DFT results

[r²SCAN] Ag2MgSnTe4 in I-4: magnetization M = 0.00 μ_B/atom
[r2SCAN+rVV10] Sn₅P₁₂S₅(001) slab in Pm: γ_surf = 0.20 J/m²
[r2SCAN+rVV10] SrPbS₂ in P4/mmm: volumetric mass density = 5.58 g/cc, E_hull (compound itself excluded from the hull) = -6 meV/atom, cohesive energy per atom = 4.39 eV atom⁻¹
[r²SCAN] CoIrSb₆ in Pccm: bulk modulus B0 = 99 GPa
[HSE06 with spin-orbit coupling where it matters, over all directions] AlSi₄C₄N in Pmn2₁: average electron effective mass = 0.34 m_0
[HSE] CdAlSbSe in R3m: calculated band gap = 1.27 eV
[r²SCAN] VO2(B) in C2/m, (001) surface: γ_surf = 0.58 J/m²
[r2SCAN+rVV10] RhAsS in P2₁3: magnetization M = 0.00 μ_B/atom
[r²SCAN] Ti8N7 in P-3m1: spread of SC gap Δ(k) over the FS, r2SCAN = 47 %, r2SCAN superconducting coherence length in the clean limit = 89 nm, r2SCAN London penetration depth λL in the clean limit = 58 nm, electron–phonon coupling constant times mean square phonon energy in r2SCAN = 992 meV², Allen-Dynes logarithmic average frequency ωln calculated with the r2SCAN functional = 34.6 meV
[r²SCAN] SrThV₂O₈ in Pc: volume per atom = 13.9 Å³/atom
[Boltzmann equation in PET-MAD, on a structure that the potential relaxed and DFT didn't] Y₄NiRh₃BiTe₃ in R3m, temperature: 300: MLIP-BTE ⟨κ_lat⟩ at 300 K = 1.99 W m⁻¹ K⁻¹, BTE-calculated κ_latt in the direction of easiest heat flow at 300 K (ML interatomic potential) = 2.22 W m⁻¹ K⁻¹, lowest directional lattice thermal conductivity at 300 K from the Boltzmann transport equation with a machine-learning interatomic potential = 1.87 W m⁻¹ K⁻¹, ratio of maximum to minimum directional lattice thermal conductivity at 300 K from the Boltzmann transport equation with a machine learning interatomic potential = 1.18, mean lattice contribution to the thermal conductivity at 300 K with all elements monoisotopic (Boltzmann equation, machine-learnt potential) = 1.99 W m⁻¹ K⁻¹, mode-averaged relative phonon linewidth ⟨Γ/ω⟩ (MLFF + BTE, 300 K) = 1.67 %
[r²SCAN] Sr₄La₄Al₆WSiO₂₄ in P4mm: volumetric mass density = 6.28 g/cc, E_hull (compound itself excluded from the hull) = 46 meV/atom, cohesive energy per atom = 6.49 eV atom⁻¹
[r2SCAN+rVV10 with the gap of HSE06, with independent particles] RuSiSe in P2₁/c: extinction coefficient κ of the film at a wavelength of 365 nm = 1.64, n (film, λ = 365 nm) = 4.04
[r²SCAN] Ac2BiO2 in Cmce: ΔEf = -2.89 eV atom⁻¹
[GGA-PBEsol] CaCu₅ in P6/mmm: bulk modulus B0 = 107 GPa
[r2SCAN+U with independent particles and HSE06's gap] Tl3MoF6 in P21/c, gap: HSE06, wavelength: 215, thickness: 500: polarization-dependent absorption edge shift = 0.04 eV, absorption coefficient at 215 nm = 58.35 per μm, photovoltaic efficiency limit for an absorber thickness of 500 nm = 4.1 %, ion-clamped dielectric constant within the independent-particle approximation (IPA) = 3.50, Abbe number Vd = 17.8
[r²SCAN] Y₂CF₂ in P6₃mc: volumetric mass density = 5.11 g/cc, E_hull (compound itself excluded from the hull) = 26 meV/atom, cohesive energy per atom = 6.20 eV atom⁻¹
[r²SCAN] CsSi₈H in P2₁/m: ΔEf = -0.05 eV atom⁻¹
[r2SCAN+rVV10] Y₃In₂Te₆(0001) slab in R3̄m: workfunction = 6.11 eV
[r2SCAN+rVV10] Na₂SnGeI₃Br₃ in R3: bulk modulus B0 = 18 GPa
[HSE06+D3] MgCdCl4 in R-3m: volume per atom = 22.9 Å³/atom
[HSE] Li₄Mg₁₂Al₄SiAs₁₂ in I23: calculated smallest direct gap = 1.31 eV, volumetric mass density = 3.43 g/cc
[r²SCAN] Mg₂InB₂ in P6₃/mmc: volume per atom = 14.4 Å³/atom
[r²SCAN] ReIrSi₂ in P2₁: modulus of rigidity (G) = 81 GPa, Young modulus = 214 GPa
[Boltzmann equation in r2SCAN] InCrS₃ in R3̄, temperature: 300: r2SCAN BTE mode-averaged phonon linewidth normalized by frequency at 300 K = 1.47 %, coherence fraction κC/(κP + κC) at 300 K from r2SCAN BTE calculations = 3.04 %
[HSE] MgZrN₂ in P3m1: calculated band gap = 3.33 eV
[Boltzmann equation in r2SCAN, with Se's mass set to 32.1] zincblende MgSe, temperature: 300, grain: 20, mass of: Se, mass: 32.1: Tr(κph)/3 at T = 300 K from the phonon Boltzmann equation at the r2SCAN level, with one atomic species assigned a different mass = 30.88 W m⁻¹ K⁻¹, largest eigenvalue of κ_lat (r2SCAN, phonon BTE, T = 300 K, one element's mass altered) = 30.88 W m⁻¹ K⁻¹, lowest directional κL at 300 K (r2SCAN, phonon BTE, mass of one element altered) = 30.88 W m⁻¹ K⁻¹, r2SCAN-BTE phonon thermal conductivity anisotropy factor (highest/lowest direction) at 300 K after changing the atomic mass of one element = 1.00, κ_lat (avg., isotopically pure, 300 K, r2SCAN-BTE, mass of one element modified) = 32.89 W m⁻¹ K⁻¹, mean relative phonon linewidth at 300 K (BTE, r2SCAN, one element's mass changed) = 0.78 %
[DD-RSH-CAM with spin-orbit coupling] zincblende ZnS in F4̄3m: calculated DD-RSH-CAM Eg(min. direct) − Eg(fundamental) = 0.00 eV
[HSE] CdZn₅Se₃S₃ in Pmc2₁: magnetization M = 0.00 μ_B/atom
[perturbation theory (r2SCAN+U)] CuTeCl5 in C2, temperature: 300, bands: hse06, carriers: electrons, doping: 19: high-frequency dielectric constant ε∞ used in the AMSET calculation = 5.0
[r²SCAN] InAlO₃ in Pnma: ΔEf = -2.56 eV atom⁻¹
[r²SCAN] Ca2ZnAs2 in Pm, (100) surface (remark: may be polar): γ_surf = 0.83 J/m²